We ran DFT (LDA) on PSe2Ti2 in C2/m and found that its D(E) averaged from about 0.4 eV below to about 0.4 eV above EF is 0.404 states/eV per atom.
We ran DD-RSH-CAM on AgK3O2Rb2Te in Pmm2 (+1% (100) biaxial strain) and found that its calculated lowest direct bandgap is 3.738 eV.
When AuCu2Zr in Pmm2 (keeping the ZrAuAg2 lattice) is calculated with DFT-r2SCAN, the mean nearest-neighbour distance is 2.783 Å and the average of the 12 shortest interatomic distances from the Cu site is 2.937 Å.
When PbTa5 in Cmmm is calculated with OFR2, the D(E) averaged from about 0.2 eV below to about 0.2 eV above EF is 0.703 states/eV per atom.
We ran DFT-PBEsol on Cu8Ru in I4/mmm and found that its elastic tensor component C33 is 213.8 GPa, its elastic tensor component C44 is 93.76 GPa, its polycrystalline Poisson's ratio ν (Hill average) is 0.364, its longitudinal sound speed in the polycrystalline material is 5.134 km s⁻¹, its transverse sound velocity vt of the polycrystalline aggregate is 2.372 km s⁻¹ and its Debye temperature from elastic constants is 351.1 K.
We ran DFT-PBEsol on K3O4V in I-42m (+2% (001) biaxial strain) (remark: without LO-TO splitting) and found that its highest Γ-point phonon frequency is 812 cm^-1.
We ran DFT-HSE06 on CsP2V in Fd-3m and found that its polycrystalline Poisson's ratio ν (Hill average) is 0.449.
When NbPd2W in Pmmm is calculated with DFT-PBEsol, the D(E) averaged from about 0.2 eV below to about 0.2 eV above EF is 0.707 states/eV per atom, the G_VRH is 107.3 GPa, the aggregate Young's modulus Y (VRH) is 281.1 GPa, the Drude ħω_p (rms average over x, y and z) is 6.025 eV, the ρ0λ averaged over transport directions is 8.656 10⁻¹⁶ Ω m² and the polycrystalline Poisson's ratio ν (Hill average) is 0.310.
When AuC2Cs in P42/mmc is calculated with DFT-HSE06, the calculated bandgap is 2.8 eV.
When VPtGa2 in P4/mmm is calculated with PET-OMat-S (machine-learned potential), the average volume per atom is 15 A^3/atom.
We ran DFT-r2SCAN on TaNbWMo3 in Pm and found that its E_f is -0.1 eV per atom.
When AlPtSr2 in R3m is calculated with DFT-HSE06, the D(E) averaged from about 0.2 eV below to about 0.2 eV above EF is 0.665 states/eV per atom, the average Fermi velocity is 5.310 10⁵ m/s, the G_VRH is 6.11 GPa, the aggregate Young's modulus Y (VRH) is 16.94 GPa, the elastic tensor component C11 is 48.06 GPa and the elastic tensor component C12 is 35.50 GPa.
When C4Fe4LaSr3 in I4mm is calculated with MACE-MPA-0 (machine-learned potential), the G_VRH is 35.10 GPa, the aggregate Young's modulus Y (VRH) is 88.51 GPa, the elastic tensor component C11 is 153.8 GPa, the elastic tensor component C12 is 36.72 GPa, the elastic tensor component C13 is 25.74 GPa and the elastic tensor component C33 is 91.53 GPa.
We ran DFT-PBEsol on LaY2Cu in P4mm and found that its average volume per atom is 27 A^3/atom.
We ran DFT-PBEsol on Ge2O7Ti2 in C2/m (keeping the Ti2Si2O7 lattice) and found that its calculated bandgap is 0.0 eV.
When ordered In0.6Ga0.4P0.8Sb0.2 in Cm is calculated with DFT-r2SCAN, the average volume per atom is 25 A^3/atom.
When Ag2BaMg2 in I4/mmm is calculated with HSE12s (remark: without LO-TO splitting), the highest Γ-point phonon frequency is 203 cm^-1.
When Heusler AlNbRu2 (+1% [111] uniaxial strain) is calculated with DFT-r2SCAN, the D(E) averaged from about 0.2 eV below to about 0.2 eV above EF is 0.045 states/eV per atom, the strain energy Es is 1.468 meV per atom and the uniaxial normal stress (compression negative) is 3.195 GPa.
We ran MS-PBEl on Al3AsGaN3 in Pm and found that its average volume per atom is 13 A^3/atom.
When CdI2-type GeI2 in P-3m1 is calculated with rVV10 (remark: without LO-TO splitting), the highest Γ-point phonon frequency is 162 cm^-1.
When 2H delafossite CuO2Y (+0.5% (0001) biaxial strain) is calculated with DD-PBE0, the calculated lowest direct bandgap is 4.472 eV.
We ran optB88-vdW on Ag2CuZr in I-4m2 (keeping the ZrAuAg2 lattice) and found that its D(E) averaged from about 0.2 eV below to about 0.2 eV above EF is 0.755 states/eV per atom and its average Fermi velocity is 3.695 10⁵ m/s.
We ran optB88-vdW on AgCaIn2 in R3m and found that its calculated bandgap is 0.0 eV.
We ran DFT-r2SCAN on full-Heusler Co2ScSn (remark: without LO-TO splitting) and found that its highest Γ-point phonon frequency is 264 cm^-1.
When SiTiZn in Cmcm is calculated with PET-OMAD-S (machine-learned potential), the G_VRH is 47.08 GPa, the aggregate Young's modulus Y (VRH) is 124.3 GPa, the polycrystalline Poisson's ratio ν (Hill average) is 0.320, the longitudinal sound speed in the polycrystalline material is 5.723 km s⁻¹, the transverse sound velocity vt of the polycrystalline aggregate is 2.943 km s⁻¹ and the Debye temperature from elastic constants is 403.4 K.
We ran AM05 on Hf2In2N in R-3m and found that its D(E) averaged from about 0.2 eV below to about 0.2 eV above EF is 0.377 states/eV per atom.
When BaBiFMg in P4/nmm (under biaxial strain of +2% in the (001) plane, other dimensions fixed) is calculated with r2SCAN+D3(BJ), the static relative permittivity is 17.
When AlAs4BIn2 in Amm2 (+1.5% (001) biaxial strain) is calculated with MACE-MPA-0+D3(BJ) (machine-learned potential) (remark: without LO-TO splitting), the highest Γ-point phonon frequency is 395 cm^-1.
When AuCu2Zn in P4/mmm is calculated with DFT-PBEsol, the bulk elastic modulus is 156 GPa.
When BiGaTe2 in R-3m is calculated with DFT-PBEsol (remark: without LO-TO splitting), the highest Γ-point phonon frequency is 118 cm^-1.
When Al2GaP3 in I-4m2 (+2.4% uniaxial deformation along [001], cell otherwise fixed) is calculated with SOGGA, the strain energy Es is 4.526 meV per atom and the uniaxial normal stress (compression negative) is 3.068 GPa.
We ran DFT-PBEsol on AgAuIn in R-3m and found that its E_f is -0.1 eV per atom.